| Crystal | Symmetry | Theory | Remark | Energy of mixing from Y3AlC and La3AlC in the Pm-3m structure [meV/atom] |
|---|---|---|---|---|
| LaY2AlC | #123 | PET-OMat-S (machine-learned potential) | doubtful: the cell and its end members may not have kept one structure | 37.78 |